BaCuSF (P4/nmm), (102) surface / r²SCAN / ionization potential: 3.06 eV
YMn4Al8 (I4/mmm) / r²SCAN / cell volume per atom: 15.5 Å³ per atom
Ni3Nb7O20 (Cm) / r²SCAN (remark: the magnetic order is undecided) / largest atom-resolved magnetic moment: 1.63 μ_B / net magnetization: 0.00 T / magnitude of the spin polarization at the Fermi level: 0.00 % / energy advantage of parallel spin alignment over the best alternative arrangement: -2.4 meV per magnetic atom
SbAsO$_{4}$ (P2$_{1}$/m, #11), (001) surface / r2SCAN+D4 / ionization potential: 6.74 eV
Na$_{3}$Li$_{3}$Nb$_{2}$F$_{12}$ (Ia$\bar{3}$d, #230) / r²SCAN / E$_{form}$: -3.06 eV/atom
SrY$_{2}$Al$_{2}$O$_{7}$ (I4/mmm, #139) / r2SCAN+rVV10 / cell volume per atom: 11.0 Å³ per atom
In$_{3}$GaSe$_{3}$ (Pnnm, #58), (100) surface / r²SCAN / surface energy σ: 0.20 J m-2
Cs$_{4}$Nb$_{20}$S$_{41}$ (R3m, #160) / r2SCAN+rVV10 / E$_{form}$: -1.32 eV/atom
La$_{3}$AsTe$_{3}$ (P2$_{1}$3, #198) / GGA-PBEsol / E$_{form}$: -1.59 eV/atom
La3SiTe2 (I4/mmm) / r2SCAN+rVV10 / shear modulus G: 31 GPa / E-modulus: 78 GPa
(C$_{6}$H$_{10}$N$_{2}$)Br$_{2}$ (P$\bar{1}$, #2), (10$\bar{1}$) surface / r2SCAN+rVV10 / ionization potential: 6.97 eV
corundum-type iridium(III) oxide / HSE / cell volume per atom: 10.8 Å³ per atom
Ba8Hf3Ta4O24 (Cmmm) / r²SCAN / theoretical band gap: 3.29 eV
ordered AgSe$_{0.5}$S$_{0.5}$ (I$\bar{4}$2d, #122) / r²SCAN / magnetic moment: 0.00 μ_B/atom
CoCuZnGa (F$\bar{4}$3m, #216), (210) surface / r²SCAN / surface energy σ: 1.58 J m-2
CsIr4Ge3 (P4/mmm), (001) surface / r2SCAN+rVV10 / surface energy σ: 0.51 J m-2
ordered MgSe$_{0.5}$S$_{1.5}$ (P2$_{1}$, #4) / r2SCAN+rVV10 / E$_{form}$: -1.09 eV/atom
Rh$_{3}$In$_{2}$P (P4$_{1}$32, #213) / GGA-PBEsol / calculated density: 10.15 g/cm³ / energy above the convex hull of competing phases: 122 meV per atom / total density of states (TDOS) at E$_{F}$: 0.16 per eV per atom
lithium tungstate (Li$_{2}$WO$_{4}$) (Fd$\bar{3}$m, #227) / r²SCAN / shear modulus G: 39 GPa / E-modulus: 99 GPa
NiGeO$_{4}$ (Pnma, #62) / HSE / theoretical minimum direct band gap: 2.60 eV / theoretical band-gap energy (incl. SOC): 2.31 eV
Y$_{2}$ZrO$_{4}$F$_{2}$ (P$\bar{3}$m1, #164) / r2SCAN+rVV10 / magnetic moment: 0.00 μ_B/atom
Ni$_{7}$Zn$_{4}$Te$_{2}$ (P4mm, #99) / r²SCAN / calculated density: 8.62 g/cm³ / energy above the convex hull of competing phases: 66 meV per atom / cohesive energy E$_{c}$: 3.49 eV/atom / total density of states (TDOS) at E$_{F}$: 0.48 per eV per atom
TaNb$_{2}$Re$_{3}$ (Cmmm, #65), (010) surface / r²SCAN / workfunction: 4.70 eV
NaBa$_{2}$BiTe (P4/nmm, #129), neutral Vac$_\text{Te}$ defect / r2SCAN+rVV10 / change in total cell magnetization due to one vacancy: 0.00 μ_B
LiSc$_{7}$Al(NH)(NH$_{2}$)$_{3}$F$_{20}$ (P1, #1) / r²SCAN / theoretical band gap: 3.39 eV
ordered Sn$_{0.5}$Ge$_{1.5}$S$_{3}$ (P2$_{1}$, #4) / r²SCAN / shear modulus G: 10 GPa / E-modulus: 23 GPa
CrSb$_{2}$O$_{6}$ (C2/c, #15) / r2SCAN+U / calculated density: 6.30 g/cm³ / energy above the convex hull of competing phases: 8 meV per atom
Mg$_{2}$TiRu$_{2}$ (I4/mmm, #139) / r²SCAN / shear modulus G: 57 GPa / E-modulus: 143 GPa
Na$_{2}$Mg$_{5}$HfTa$_{4}$Ru$_{4}$ (P4mm, #99) / r²SCAN / Wulff-averaged surface energy: 0.64 J m-2 / area fraction of the dominant facet family in the Wulff shape: 73 % / ECS flatness: 5.1 / crystal elongation from the Wulff construction: 1 / sphericity of the equilibrium crystal shape: 0.60 / formation energy of a 5 nm nanoparticle: -0.125 eV/atom
ordered Zr$_{0.25}$Ti$_{0.75}$O$_{2}$ (Pca2$_{1}$, #29) / r²SCAN / bulk modulus B$_{0}$: 209 GPa
LaBiOS$_{2}$ (Pmn2$_{1}$, #31), (010) surface / r2SCAN+D4 / surface energy σ: 0.25 J m-2
W$_{6}$Mo$_{3}$Se$_{26}$S$_{16}$ (P3, #143) / HSE06+D3 / theoretical band gap: 1.93 eV